First-principles data

When SrCu2O3 in Cmmm (biaxially strained by -3.6% in the (010) plane) is calculated with PBEsol, the density of electronic states g(E) within roughly 0.2 eV on either side of the Fermi level is 0.330 states/eV per atom, the ΔE vs. the undeformed cell is 21.88 meV per atom and the mean biaxial stress (tension positive) is -7.441 GPa.